First-principles data

According to r2SCAN+rVV10, the (113) surface of Li4Pd2GeTe in P-4m2 has an electron work function of 3.87 eV.

At the DFT (r2SCAN) level, V3B8 in No. 12 shows a shear modulus of elasticity of 250 GPa and a Young's modulus E of 578 GPa.

At the DFT (r2SCAN) level, Nb2Si3As in No. 99 shows an atomic volume of 15.8 Å3/atom.

At the DFT (r2SCAN) level, DyCuSi in P63/mmc shows a formation energy of -0.74 eV per atom.

As measured, ZrN (B1, Fm-3m) has a density of 7.3 g/cm³ (X-ray). As measured, ZrN (cubic, Fm-3m) has a cohesive energy of 7.51 eV per atom (atomization energy from thermochemical data at 298 K). At the DFT (r2SCAN) level, ZrN in No. 194 shows a density ρ of 7.12 g/cm³, an atomization energy per atom of 7.05 eV per atom and an electronic density of states at the Fermi level N(EF) of 0.198 per eV per atom.

At the r2SCAN+U level, HoCuO3 in No. 62 shows a formation energy of -2.33 eV per atom.

According to r2SCAN+rVV10, HgSe7 in No. 152 has an energy relative to the most stable decomposition products of 16 meV atom⁻¹.

According to r2SCAN+rVV10, HfOS in No. 160 has a density ρ of 8.02 g/cm³, an energy relative to the most stable decomposition products of 140 meV atom⁻¹ and an atomization energy per atom of 6.92 eV per atom.

According to Boltzmann equation in r2SCAN, calcite-type AlBO3 in No. 167 (temperature: 300) has an average lattice thermal conductivity at 300 K from the Boltzmann transport equation with r2SCAN of 44.35 W m⁻¹ K⁻¹, a smallest principal value of the lattice thermal conductivity tensor at 300 K from the Boltzmann transport equation with r²SCAN of 42.60 W m⁻¹ K⁻¹, a lattice thermal conductivity anisotropy ratio κ_max/κ_min at 300 K (BTE, r2SCAN) of 1.06, an average frequency-normalised phonon linewidth at 300 K (Boltzmann transport, r2SCAN) of 0.55 % and a wave-like tunneling fraction of the lattice thermal conductivity at 300 K from the Boltzmann transport equation with r2SCAN of 1.03 %.

At the hybrid DFT (HSE06) level, BaSr3O4 in No. 148 shows a calculated smallest valence-to-conduction band separation at the same k-point of 4.32 eV.

At the isotropic Eliashberg theory in r2SCAN level, ZrNb2C3 in No. 71 shows a superconducting Tc within the isotropic approximation to Eliashberg theory of 9.2 K.

At the DFT (r2SCAN) level, Au3TaTe4 in No. 215 (temperature: 900, carriers: electrons, doping: 19) shows an electron drift mobility along the second-best axis at T = 900 K from AMSET of 3 cm²/(V s), a ratio of POP to total scattering rate for electrons in the pristine crystal at T = 900 K of 86 %, an intrinsic electron–polar-phonon scattering rate at 900 K of 127.7 per ps, an AMSET-calculated mobility at 900 K for an electron concentration of 10¹⁹ cm⁻³ of 3 cm²/(V s), an n-type electrical conductivity from AMSET at a carrier density of 10¹⁹ cm⁻³ and T = 900 K of 4 S/cm and a peak n-type thermoelectric power factor S²σ at 900 K along the most favorable axis, from AMSET of 15.5 μW/(cm K²).

At the r2SCAN+U with the gap of HSE06, with independent particles level, CsFeF6 in R-3 (gap: HSE06) shows a thickness for OD 3 at 193 nm of 90 nm, a real part of the film's complex refractive index at 193 nm of 2.17 and an extinction coefficient κ of the film at a wavelength of 193 nm of 1.16.

According to Boltzmann equation in PET-MAD, on a structure that the potential relaxed and DFT didn't, RbKHfTaON3 in Pbca (temperature: 300) has a Tr(κL)/3 at 300 K (BTE, ML interatomic potential) of 1.01 W m⁻¹ K⁻¹, a lattice contribution to the thermal conductivity at 300 K, maximum over all directions (Boltzmann transport, machine-learnt potential) of 1.10 W m⁻¹ K⁻¹, a smallest principal value of the MLIP-based BTE lattice thermal conductivity tensor at 300 K of 0.94 W m⁻¹ K⁻¹, a ratio of maximum to minimum directional lattice thermal conductivity at 300 K from the Boltzmann transport equation with a machine learning interatomic potential of 1.17, a Tr(κL)/3 of the isotope-pure crystal at 300 K from the phonon Boltzmann equation with an ML interatomic potential of 1.01 W m⁻¹ K⁻¹ and an average phonon broadening relative to mode frequency at 300 K from the BTE with a machine-learning force field of 5.60 %.

At the DFT-PBEsol level, ReRuAl in P4mm shows a B0 of 253 GPa.

According to r2SCAN with the gap of HSE06, with independent particles, Ge2As2S7 in P-1 has an extinction coefficient κ of the film at a wavelength of 193 nm of 1.48 and a real part of the film's complex refractive index at 193 nm of 2.49.